DFT-HSE06 gives ordered SrNi2Mg1.5Zn1.5 in P6/mmm (remark: doubtful: it includes the strain energy of another functional's geometry) a formation energy of -0.11 eV per atom. PBEsol+DMFT gives Hf3VN in Pm-3m (lattice fixed to that of Hf3TaN) a largest persistent d-electron local moment in the paramagnet of 1.248 μ_B, a largest instantaneous d-electron local moment of 2.304 μ_B and a quasiparticle mass enhancement of 1.813. DFT-HSE06 predicts that Pd2B in I4/mcm has a formation energy of -0.18 eV per atom. DFT-r2SCAN gives cubic BaTiO3 a calculated density of 6.059 g/cc, a mean nearest-neighbour distance of 2.165 Å, a lattice constant a of 3.998 Å and an average distance from the Ba site to its 12 nearest neighbors of 2.827 Å. Experimentally, it has a density of 6.02 g/cm³ (cubic) and a = 4.012 Å (cubic perovskite, above 200 C). DFT-PBEsol gives SrZrSb2 in R-3m a density of states N(E) averaged over approximately E_F ± 0.2 eV of 0.246 states/eV per atom and an average band velocity magnitude at E_F of 5.974 10⁵ m/s. DFT (LDA) predicts that GaAlPSb in P3m1 (+3.38% shear strain between [0001] and [11-20]) (remark: without LO-TO splitting) has a highest Γ-point phonon frequency of 422 1/cm. DFT-r2SCAN predicts that HfZr5C6 in C2/m has a shortest C–neighbor distance in the first coordination shell of 2.334 Å and a largest C–ligand distance in the first coordination shell of 2.363 Å. DFT-HSE06 gives Cu2CdSiSe2Te2 in C2 (-3% uniaxial strain along [001], other dimensions held) a mean nearest-neighbour distance of 2.424 Å, a shortest Te–neighbor distance in the first coordination shell of 2.507 Å and a largest Te–ligand distance in the first coordination shell of 2.798 Å. DFT-HSE06 gives Sr2MnBr6 in R-3 (lattice fixed to that of Ca2MnBr6) a largest on-site spin moment of 4.547 μ_B. r2SCAN+D3(BJ) gives C12Cl8N4S2 in C2/m a theoretical E_gap of 0.19 eV. PET-OMat-S (machine-learned potential) predicts that Hf2Fe2RhPdAl2 in P-4m2 has a second-order elastic constant C44 of 82.33 GPa, an isotropic Poisson ratio (VRH) of 0.323, an aggregate compressional wave velocity V_P of 5.122 km/s, a polycrystalline transverse sound velocity of 2.619 km/s and a Debye temperature Θ_D from the average sound velocity of 355.6 K. MACE-MPA-0 (machine-learned potential) predicts that VTi2S2Se4 in P3m1 (remark: doubtful: it includes the strain energy of another functional's geometry) has a formation energy of -0.92 eV per atom. PET-OMat-S (machine-learned potential) gives Co5AlCu in I4mm (remark: without LO-TO splitting) a highest Γ-point phonon frequency of 318 1/cm. DFT-r2SCAN gives Fe5RhPt2 in P3m1 a net spin moment of 2.03 μB/atom. mBJ gives Pb2ZrO2Se2 in I4/mmm an electron band mass of 0.37 m_0. PET-MAD-S 1.6 (machine-learned potential) gives RhSn2 in Fm-3m a bulk modulus B_0 of 98 GPa. SevenNet-l3i5 (machine-learned potential) gives ordered Hf0.5Zr0.5 in P-6m2 (biaxial ε_∥ = +3%, (0001) plane) a V/N of 23.5 Å^3/atom. DFT-r2SCAN gives NbAgGe2 in P4/nmm a V/N of 16.8 Å^3/atom. BEEF-vdW gives NdZnPO in R-3m a largest on-site spin moment of 2.878 μ_B. DFT (LDA) gives LaBiS in P4/nmm (remark: doubtful) a density of states N(E) averaged over approximately E_F ± 0.4 eV of 0.216 states/eV per atom. optB88-vdW predicts that Li2InGa4 in C2/m has a density of states N(E) averaged over approximately E_F ± 0.2 eV of 0.364 states/eV per atom. PBEsol+D3(BJ) gives BaSrCa2Te8 in P422 (remark: doubtful: it includes the strain energy of another functional's geometry) a formation energy of -1.10 eV per atom. DFT-PBEsol predicts that Mg4Ta2Ni3Pd3 in P4/mmm (remark: without LO-TO splitting) has a highest Γ-point phonon frequency of 356 1/cm. DFT-PBEsol predicts that Na2GeI4 in I4/mmm has a calculated density of 3.908 g/cc, a mean nearest-neighbour distance of 2.928 Å, a lattice constant a of 5.727 Å, a lattice parameter c of 16.22 Å and an average distance from the Na site to its 9 nearest neighbors of 3.762 Å.